Simulation summary

Calculations on Hf(NO3)4 adsorbed on a full inhibitor layer of (dimethylamino)trimethylsilane (bound by SiMe3(NMe2) + H* → SiC3H9* + C2H7N; 2.5 per nm²) on a-HfO2 (6.7 OH/nm²) (1.19 nm² cell) with optB88-vdW//r2SCAN+rVV10 (remark: not checked against measurements; it binds more strongly between the inhibitors; one patch of a glass that a learned potential made) yield an E_ads of the molecule (negative = bound) of -0.86 eV. Calculations on MoCl5 adsorbed on a full inhibitor layer of methanesulfonic acid (bound by MeSO3H → CH3SO3* + ½ H2; 5.6 per nm²) on clean TiN(100) (1.78 nm² cell) with optB88-vdW//r2SCAN+rVV10 (remark: not checked against measurements; the adsorbed precursor is ionized, so this holds only at about one per cell) yield an E_ads of the molecule (negative = bound) of -1.03 eV. Calculations on RuO4 adsorbed on a full inhibitor layer of 1-octanethiol (bound by OctSH → C8H17S* + ½ H2; 6.1 per nm²) on bare Cu(111) (1.48 nm² cell) with r2SCAN+rVV10 (remark: not checked against measurements) yield an E_ads of the molecule (negative = bound) of -0.73 eV. Calculations on bis(cyclopentadienyl)nickel adsorbed on a full inhibitor layer of (dimethylamino)trimethylsilane (bound by SiMe3(NMe2) + H* → SiC3H9* + C2H7N; 2.8 per nm²) on amorphous SiO2 with 4.1 OH per nm² (1.45 nm² cell) with optB88-vdW//r2SCAN+rVV10 (remark: not checked against measurements; one patch of a glass that a learned potential made; the slab has a lower form) yield an E_ads of the molecule (negative = bound) of -0.75 eV. Calculations on bis(acetylacetonato)dioxomolybdenum adsorbed on a full inhibitor layer of acetylacetone (enol) (bound by Hacac → C5H7O2* + ½ H2; 2.7 per nm²), less one molecule per cell, on W (110), bare (1.48 nm² cell) with optB88-vdW//r2SCAN+rVV10 (remark: not checked against measurements) yield an E_ads of the molecule (negative = bound) of -4.25 eV. With optB88-vdW//r2SCAN+rVV10, we obtain for HfCl4 adsorbed on a full inhibitor layer of CF3C2H4SH (bound by CF3C2H4SH → C3H4SF3* + ½ H2; 5.7 per nm²), less one molecule per cell, on Ru (0001), bare (1.57 nm² cell) (remark: not checked against measurements; the reference layer relaxed to a lower form) an E_ads of the molecule (negative = bound) of -0.49 eV.